Sr2NiO3Cl (P4/nmm) by HISS -> calculated electronic band gap 0.00 eV
tetragonal GeNSc3 (1 0 1) (P4/mbm), t_film = 3.5 Å by HSE12+SOC -> calculated electronic band gap 0.56 eV